{"compound": "B2 Ca1 O6 Ru1", "space_group": "R-3", "method": "r2SCAN meta-GGA", "hole eff. mass (ab plane) [m_0]": 9.7, "hole eff. mass (c direction) [m_0]": 8.1}
{"compound": "C14H14Br2O2Se", "space_group": "P-1", "method": "r2SCAN+rVV10", "m_e* [m_0]": 5.60}
{"compound": "B3 Mo1 V1", "space_group": "Cmcm", "method": "r2SCAN meta-GGA", "NN B–B separation [Å]": 1.75, "nearest-neighbour bond length d(V–B) [Å]": 2.19, "nearest-neighbour bond length d(Mo–B) [Å]": 2.35}
{"compound": "Ga4 La3 Rh4", "space_group": "C2/m", "method": "r2SCAN meta-GGA", "PDOS(E_F) of lanthanum 5d orbitals per eV per atom of La": 0.71, "PDOS(E_F) of lanthanum 4f orbitals per eV per atom of La": 0.090, "PDOS(E_F) of rhodium 4d orbitals per eV per atom of Rh": 0.52, "PDOS(E_F) of gallium 4s orbitals per eV per atom of Ga": 0.058, "PDOS(E_F) of gallium 4p orbitals per eV per atom of Ga": 0.59}
{"compound": "CoHf3Se6", "space_group": "R-3", "method": "r2SCAN meta-GGA", "EFG V_zz (Co) [×10²¹ V/m²]": 1.19, "asymmetry parameter η of the Co EFG tensor": 0.06, "abs(C_Q) for Co [MHz]": 12.0, "highest-frequency Co NQR line [MHz]": 2.58, "EFG V_zz (Se) [×10²¹ V/m²]": 5.95, "asymmetry parameter η of the Se EFG tensor": 0.31}
{"compound": "Ag1 Au9 Sn2", "space_group": "P-1", "method": "r2SCAN meta-GGA", "N(E_F) [per eV per atom]": 0.31}
{"compound": "Bi3 Mo2 O12 Y1", "space_group": "C2/c", "method": "r2SCAN meta-GGA", "mean Bader charge on yttrium atoms [e]": 2.28, "mean Bader charge on bismuth atoms [e]": 2.05, "mean Bader charge on molybdenum atoms [e]": 2.73, "mean Bader charge on oxygen atoms [e]": -1.16}
{"compound": "Ge1 Mn1 O6 Ti2", "space_group": "R3", "method": "r2SCAN+U", "abs(C_Q) for Ge [MHz]": 14.7, "highest-frequency Ge NQR line [MHz]": 2.45}
{"compound": "Ir1 O6 Pb2 Sr1", "space_group": "P2_1/c", "method": "r2SCAN meta-GGA", "V/N [A^3/atom]": 15.0}
{"compound": "Gd1 Li1 S3 Yb1", "space_group": "C2/m", "method": "r2SCAN meta-GGA", "free-carrier plasma frequency [eV]": 0.91, "rms band velocity at the Fermi level [×10⁵ m/s]": 1.25, "ρ_0λ product [×10⁻¹⁶ Ω m²]": 154, "ω_p,min [eV]": 0.43, "ħω_p (max) [eV]": 1.09, "ρ_0λ along the best axis [×10⁻¹⁶ Ω m²]": 110}
{"compound": "C18H12Br5Fe2N6S6", "space_group": "R3", "method": "r2SCAN+rVV10", "nearest-neighbour bond length d(H–Br) [Å]": 2.69}
{"compound": "Mn1 O6 Ra2 Th1", "space_group": "Fm-3m", "method": "r2SCAN+U", "m_e* [m_0]": 5.00}
{"compound": "C14H11ClN2OS", "space_group": "P-1", "method": "r2SCAN+rVV10", "nearest-neighbour bond length d(H–N) [Å]": 1.02, "nearest-neighbour bond length d(C–H) [Å]": 1.08, "nearest-neighbour bond length d(C–O) [Å]": 1.23, "nearest-neighbour bond length d(C–N) [Å]": 1.33, "NN C–C separation [Å]": 1.38, "nearest-neighbour bond length d(C–S) [Å]": 1.68}
{"compound": "B1 In1 Ni2 Ru1", "space_group": "P4/mmm", "method": "r2SCAN meta-GGA", "real relative permittivity (n² − k²) at 633 nm": -3.2, "imaginary permittivity ε″ at 633 nm": 20}
{"compound": "Cu1 Hf1 In1", "space_group": "P6_3mc", "method": "r2SCAN meta-GGA", "average interband ε₂ between 800 and 2500 nm": 25}
{"compound": "K1 Lu1 Mo2 O8", "space_group": "P-3m1", "method": "r2SCAN shifted to the HSE06 gap", "n_⊥c (λ = 589 nm)": 1.85, "n_c(589 nm)": 1.89}
{"compound": "Ca3 In1 Sn3", "space_group": "C2/m", "method": "r2SCAN meta-GGA", "NN Sn–Sn separation [Å]": 2.93, "nearest-neighbour bond length d(In–Sn) [Å]": 2.94, "nearest-neighbour bond length d(Ca–Sn) [Å]": 3.28}
{"compound": "Cs1 F6 K1 Si1", "space_group": "P312", "method": "r2SCAN meta-GGA", "nearest-neighbour bond length d(Si–F) [Å]": 1.70, "nearest-neighbour bond length d(K–F) [Å]": 2.60, "nearest-neighbour bond length d(Cs–F) [Å]": 3.03}
{"compound": "Mn1 Ru2 Ti1", "space_group": "P4/mmm", "method": "r2SCAN meta-GGA", "remark": "metallic, and in good metals electrons carry most of the heat", "bulk modulus divided by modulus of rigidity": 1.88, "longitudinal elastic wave velocity (v_l) [km s⁻¹]": 6.39, "transverse sound velocity [km s⁻¹]": 3.57, "Debye sound velocity v_D [km s⁻¹]": 3.97, "T_D [K]": 492, "minimum lattice thermal conductivity κ_min [W m⁻¹ K⁻¹]": 1.3}
{"compound": "H2 K1 P1 S4", "space_group": "I222", "method": "r2SCAN shifted to the HSE06 gap", "direct-transition absorption onset at α = 1 × 10⁴ cm⁻¹ [eV]": 3.92, "calculated absorption onset relative to the band gap [eV]": 0.40, "direct-transition absorption onset at α = 10 × 10⁴ cm⁻¹ [eV]": 4.49, "direct absorption coefficient at 589 nm [per μm]": 0.00, "ideal solar conversion efficiency of a 0.5 micron thick PV cell without phonon-assisted absorption [%]": 0.1}
{"compound": "Cr1 Mg1 N2", "space_group": "P6_3/mmc", "method": "HSE06 hybrid DFT", "calculated E_g^dir [eV]": 1.50}
{"compound": "Bi2 S1 Te2", "space_group": "P2_1/m", "method": "r2SCAN+rVV10 shifted to the HSE06 gap", "refractive index n_a at 589 nm": 3.19, "index of refraction along b at a wavelength of 589 nm": 4.63, "index of refraction at 589 nm for light polarized perpendicular to the ab-plane": 5.25}
{"compound": "IrF6", "space_group": "Pnma", "method": "r2SCAN+rVV10", "magnetic moment per atom [Bohr magnetons per atom]": 0.00}
{"compound": "Na1 Ni1 Pa1 Te3", "space_group": "P2_1/m", "method": "r2SCAN+rVV10", "nearest-neighbour bond length d(Ni–Te) [Å]": 2.54, "nearest-neighbour bond length d(Pa–Te) [Å]": 2.92, "nearest-neighbour bond length d(Na–Te) [Å]": 3.22}
{"compound": "Au3 Mg4 Pt1", "space_group": "P4/mmm", "method": "r2SCAN meta-GGA", "reflectivity at 450 nm [%]": 81, "reflectivity at 550 nm [%]": 84, "reflectivity at 633 nm [%]": 85, "reflectivity at 650 nm [%]": 84}
{"compound": "In1 La2 O6 Tm1", "space_group": "P2_1/c", "method": "r2SCAN meta-GGA", "remark": "4f levels left out", "energy above the hull (EAH) [meV/atom]": 0.0, "density [g/cc]": 7.59}
{"compound": "Ag3 S8 Ti1 Y3", "space_group": "R-3m", "method": "r2SCAN meta-GGA", "average Bader volume of Ag [Å3]": 19.0, "average Bader volume of Y [Å3]": 14.4, "average Bader volume of Ti [Å3]": 9.2, "average Bader volume of S [Å3]": 27.6}
{"compound": "CuGaP2Cl4", "space_group": "Ccce", "method": "r2SCAN+rVV10", "nearest-neighbour bond length d(Ga–Cl) [Å]": 2.15, "NN P–P separation [Å]": 2.19, "nearest-neighbour bond length d(Cu–P) [Å]": 2.25}
{"compound": "K3 Rb3 S4 Te2", "space_group": "P-62m", "method": "r2SCAN+rVV10", "average Bader volume of Rb [Å3]": 31.0, "average Bader volume of K [Å3]": 22.5, "average Bader volume of Te [Å3]": 53.3, "average Bader volume of S [Å3]": 37.6}
{"compound": "Au1 Li1 Po1", "space_group": "F-43m", "method": "r2SCAN meta-GGA", "DOS at the Fermi level (SOC included) [per eV per atom]": 0.12}
{"compound": "K2 Mo1 O1 S3", "space_group": "Pnma", "method": "r2SCAN+rVV10", "nearest-neighbour bond length d(Mo–O) [Å]": 1.74, "nearest-neighbour bond length d(Mo–S) [Å]": 2.20, "nearest-neighbour bond length d(K–O) [Å]": 2.83, "nearest-neighbour bond length d(K–S) [Å]": 3.15}
{"compound": "Ca2 Mo1 Nb1 O6", "space_group": "C2/m", "method": "r2SCAN+U", "n(Nb 4d) per atom summed over filled states": 2.6, "band center ε_4d − E_VBM of occupied Nb states [eV]": -5.37, "n(Mo 4d) per atom summed over filled states": 4.1, "band center ε_4d − E_VBM of occupied Mo states [eV]": -3.08, "n(O 2p) per atom summed over filled states": 5.1, "band center ε_2p − E_VBM of occupied O states [eV]": -3.92}